Ru self-diffusion along the coincidence interface of Ru(0001) with Al-terminated α-Al2O3(0001) (3:1 lattice match, 30° rotation, strains of -1.6% and -1.6% in Al₂O₃) was studied in RPBE (remark: the same calculation in r2SCAN missed its lab check; an idealized interface; not relaxed in its magnetic state; the cell's two interfaces act on each other across the thin layer), where its formation energy of the Ru vacancy equals 1.06 eV.